* Cu2InAlTe4 (I-4, #82): AMSET without the carriers' screening of phonons (r2SCAN's bands fitted to HSE06's, with spin-orbit coupling) hole mobility at 600 K (AMSET) 69 cm²/Vs, AMSET power factor S²σ at optimal hole doping at 600 K 24.0 μW/(cm K²), AMSET thermopower at 600 K for 10¹⁹ cm⁻³ hole doping 366 uV/K, ZT_max (p-type, T = 600 K, κ_ph assumed) 0.83, AMSET hole mobility along the second-best axis at 600 K 66 cm²/Vs, inverse hole lifetime due to polar phonons in the impurity-free crystal at 600 K 45.3 per ps
* Ga2GeTe (I-42d): AMSET without the carriers' screening of phonons (r2SCAN's bands fitted to HSE06's, with spin-orbit coupling) hole mobility at 600 K (AMSET) 124 cm²/Vs, AMSET power factor S²σ at optimal hole doping at 600 K 32.9 μW/(cm K²), AMSET thermopower at 600 K for 10¹⁹ cm⁻³ hole doping 333 uV/K, ZT_max (p-type, T = 600 K, κ_ph assumed) 0.95, AMSET hole mobility along the second-best axis at 600 K 126 cm²/Vs, inverse hole lifetime due to polar phonons in the impurity-free crystal at 600 K 30.5 per ps